4H-silicon carbide, complex formed by H at an interstitial site and a B atom occupying a C lattice site, 4H polytype, charge -1, spin 1/2, on the quasi-cubic site of C, about Cs symmetry, nucleus: Si with 1 H at 1.70 Å, 3 C at 1.87 to 1.89 Å and 1 B at 1.99 Å, 1.7 Å from the atom with the most spin by DD-PBE0 on HSE06 geometries (remark: this charge is never the stable one; rough, as it's sensitive to the k-mesh; the isotropic part lacks core polarization) -> isotropic ²⁹Si hyperfine coupling a -127 MHz, axial ²⁹Si hyperfine coupling b (A∥ = a + 2b) -3.56 MHz
one hydrogen atom adsorbed on the bare (001) face of β-phase Mo2N by transition-state theory on r2SCAN+rVV10 with rev-vdW-DF2's prefactor (remark: this method missed its lab check on barriers; the slab's magnetism may be an artefact) -> rate per path of hopping in the second easiest direction (25 °C) 9e+07 s⁻¹, rate per path of hopping in the second easiest direction (100 °C) 1e+09 s⁻¹, rate per path of hopping in the second easiest direction (250 °C) 1.6e+10 s⁻¹, rate per path of hopping in the second easiest direction (400 °C) 7.5e+10 s⁻¹
bare α-Al2O3(0001), ordered monolayer of the carboxylic acid C9H18O2 (R-COOH → RCOO* + H*, R = octyl, H* on a surface anion), 5.11 molecules per nm², 1 per cell by rev-vdW-DF2 (remark: this kind of calculation missed its lab check; such changes were mostly too negative) -> change in work function on coating (the step in the vacuum level, with no band bending) -0.45 eV
yttrium-doped wurtzite Al0.75Sc0.25N (16.7% of cation sites), (0001) film, in-plane biaxial strain +1%, a single quasi-random Al28Sc12Y8N48 configuration by r2SCAN+rVV10 (remark: not checked against measurements) -> lattice constant a 3.385 Å, lattice constant c 4.991 Å
isolated Nb⁰–Re⁰ atom pair, lowest-energy state found, with respect to the isolated atoms by scalar-relativistic r2SCAN (remark: not checked against measurements; lacks spin-orbit coupling, which matters here) -> interaction energy (1.1 Å apart) 129.3 eV, interaction energy (1.2 Å apart) 75.78 eV, interaction energy (1.3 Å apart) 42.86 eV, interaction energy (1.4 Å apart) 22.60 eV, interaction energy (1.5 Å apart) 10.29 eV, interaction energy (1.6 Å apart) 3.016 eV
Pd3Tl2S2 (R-3m), r2SCAN structure by HSE06 + Boltzmann transport with a constant mean free path (remark: the same calculation in r2SCAN missed its lab check; a component's sign depends on the scattering that is assumed) -> ordinary weak-field Hall coefficient at 295 K (negative if electron-like) (field along a) -8.16 ×10⁻¹⁰ m³/C, ordinary weak-field Hall coefficient at 295 K (negative if electron-like) (field along c) -4.48 ×10⁻¹⁰ m³/C, ordinary weak-field Hall coefficient at 295 K (negative if electron-like) (averaged over directions) -6.93 ×10⁻¹⁰ m³/C
the reaction NH2* + O* → NH* + OH* on Ru/Si-terminated CsCl-type RuSi(110) by rev-vdW-DF2 (remark: this method missed its lab check; a lower minimum lies just before the saddle) -> activation barrier from the separately adsorbed reactants 0.70 eV
reaction Ni(CH3N(CH3)CH2C(CH3)O)(dmap)* → Ni(dmap)* + CH3N(CH3)CH2C(CH3)O* on Al/Ni-terminated NiAl(110), dmap: 1-dimethylamino-2-propoxide by harmonic transition-state theory on optB88-vdW//rev-vdW-DF2 (remark: the same calculation in rev-vdW-DF2 missed its lab check on barriers; close to its periodic image, so may depend on the cell's size; no saddle was found on the path) -> log10 of the forward rate constant in s⁻¹ (200 °C) 10.5, log10 of the forward rate constant in s⁻¹ (300 °C) 11.1, log10 of the forward rate constant in s⁻¹ (400 °C) 11.6, log10 of the backward rate constant in s⁻¹ (300 °C, per site at unit coverages) 8.6
initially bare Cu(111), after adsorbing 18.2 Cl per nm², reaction 1/2 Cl2(g) → Cl(surface), 0.66 nm² cell by rev-vdW-DF2//r2SCAN+rVV10 (remark: r2SCAN+rVV10 missed its lab check; a rebuilt layer, which a real surface needn't reach; r2SCAN+rVV10's magnetism here may be an artefact) -> mean reaction energy (from zero up to this coverage) -1.30 eV, mean reaction energy (from 13.7 per nm² up to this coverage) -1.02 eV
Ta at the Σ11 (332)[1-10] symmetric tilt grain boundary in bcc Mo, substituting for Mo, 1.07 solute atoms per nm² by r2SCAN + Landauer transport (remark: this method missed its lab check on pure metals' clean boundaries; may not be converged) -> specific resistance added to the clean boundary's -0.029 fΩ m², specific resistance 0.886 fΩ m², mean electron reflection probability 51.6 %, Landauer conductance per area 0.5826 ×10¹⁵ S/m²
gaseous SeI4, name: selenium tetraiodide by binary-encounter-Bethe (BEB) theory on Hartree-Fock orbitals with an ωB97M-V threshold (remark: not checked against measurements) -> total electron-impact ionization cross section at 70 eV 24.3 Å², total electron-impact ionization cross section at 100 eV 22.1 Å², total electron-impact ionization cross section at 200 eV 15.9 Å², total electron-impact ionization cross section at 500 eV 8.65 Å², total electron-impact ionization cross section at 1000 eV 5.08 Å²
perovskite BaTiO3 with 6 Zr for Ti in 8 formula units, one quasi-random cell, stress-free, space group Cmc21, pseudocubic axes a ≤ b ≤ c by LDA (remark: the same calculation in r2SCAN+rVV10 missed its lab check; the cell is polar, so this may be a frozen ferroelectric's response) -> soft-mode frequency along a 103 cm-1, soft-mode frequency along b 103 cm-1, soft-mode frequency along c 115 cm-1, soft-mode share of the ionic permittivity along a 0.25, soft-mode share of the ionic permittivity along b 0.25, soft-mode share of the ionic permittivity along c 0.11